Ge-H bond cleavage of cluster Ge(GeH3)3-H (Ge model) by H2O(aq) helped by NH3, 3 further explicit waters, etchant at 1 mol/L, direct path with no adduct
functional: r2SCAN-D4/SMD//B3LYP-D4
remark: this method missed its lab check; ωB97M-V's barriers for Ge and SiGe are far above those from measured etch rates
Gibbs energy barrier at 25 °C (largest rise from the reactants or any minimum reached first): 126.9 kJ/mol
log10 of the Eyring rate per bond in s⁻¹ (25 °C, 1 mol/L of etchant): -9.4

HfZrO4 (Pc), Ta on Hf's site next to interstitial H, net spin 0 μB at charge 0 and 1 μB at charge -1, in a metastable form at charge -1
functional: HSE06
remark: the host also self-traps holes; such energies were too low in their lab check
vertical emission energy if radiative (hole capture at charge -1): 3.93 eV

hydroxyl-terminated monoclinic HfO2 (-111) (terminal OH: 2.3 nm⁻², bridging OH: 2.3 nm⁻², H2O: 2.3 nm⁻²), C atom (in C8H24N4Ta; bonded to 3 H and N; one of 8 alike) of the adsorbed product of the step O-H* + Ta(NMe2)5 → O-Ta(NMe2)4* + HNMe2, coverage 0.76 per nm²
functional: r2SCAN ΔSCF on r2SCAN+rVV10 geometries
remark: its lab check passed, but had no case like this; the product may have lower forms
core-level C 1s binding energy (from the vacuum level of the adsorbate-free surface, calibrated to one measured line): 290.03 eV

zinc blende gallium phosphide (F-43m, #216), complex of N on the P site and a missing Ga atom (NP–VGa), charge -1, spin 1, about C3v symmetry
functional: PBEsol on HSE06 geometries
net spin on all the Ga atoms: 0.23 electrons
net spin on all the N atoms: 0.01 electrons
net spin on all the P atoms: 1.76 electrons

rutile SnO2 (P42/mnm), Al on Sn's site next to Al on Sn's site, charge 0, spin 1, about C1 symmetry, nucleus: O with 2 Al at 2.12 to 2.17 Å and 1 Sn at 2.21 Å, with the most spin
functional: r2SCAN on HSE06 geometries
remark: in a test radical the isotropic part was over 25% off the all-electron value
isotropic ¹⁷O hyperfine coupling a: -50.7 MHz
axial ¹⁷O hyperfine coupling b (A∥ = a + 2b): -61.8 MHz

trigonal ditantalum nitride (P-31m, #162), In solute, rich limits set by the pure elements or spontaneous vacancies, ignoring other compounds
functional: PBEsol on r2SCAN geometries
remark: not checked against measurements
equilibrium activation energy of diffusion as an interstitial, from its most stable site (Ta-rich): 7.22 eV
equilibrium activation energy of diffusion as an interstitial, from its most stable site (N-rich): 8.81 eV

gas-phase ion-pair formation e⁻ + CrCp(OH) → CrCp⁺ + OH⁻ + e⁻
functional: PBE0-D3(BJ)//ωB97X-D3(BJ)
remark: not checked against measurements
thermochemical threshold energy at 0 K: 9.05 eV

vapor-phase ligand metathesis of GeCl3CH2CH3 with Zn(C2H5)2 giving GeCl2(CH2CH3)2 and Zn(C2H5)Cl
functional: ωB97M-V//ωB97X-D3(BJ)
Eckart tunneling factor at the highest transition state (100 °C): 1
Eckart tunneling factor at the highest transition state (200 °C): 1
Eckart tunneling factor at the highest transition state (300 °C): 1
Eckart tunneling factor at the highest transition state (400 °C): 1